Fe5Co (space group C2/m) by r²SCAN → magnetization M 2.5 μB/atom